First-principles data

Calculations on polar orthorhombic (Pca21) HfO2 with La on 6.25% of the cation sites and V on 6.25% of the cation sites (stress-free, one quasi-random Hf28La2V2O64 cell, single domain, axis 1 the long one and 3 along the polarization as counted from fluorite) with r2SCAN+rVV10 yield a clamped-ion elastic constant C33 of 445 GPa.

Calculations on polar orthorhombic (Pca21) HfO2 with Na on 6.25% of the cation sites and compensating vacancies on 4.69% of the O sites (stress-free, one quasi-random Hf30Na2O61 cell, single domain, axis 1 the long one and 3 along the polarization as counted from fluorite) with r2SCAN+rVV10 yield a clamped-ion elastic constant C33 of 449 GPa.